reduced-density amorphous InGaZnO4 (ρ = 5.24 g cm⁻³), O atom (bonded to 2 In and 2 Zn; 3.44 Å from the defect) at an O vacancy (charge +2; the missing O was bonded to 2 In and 1 Zn; nearest metals In at 2.0 Å, In at 2.1 Å, Zn at 2.3 Å, Ga at 3.1 Å and Zn at 3.2 Å) by HSE06 on r2SCAN geometries (remark: such values missed their lab check; a learned potential made the glass; includes a lasting rearrangement of the glass; the sign means little, as η is near 1) → ¹⁷O C_Q -4.24 MHz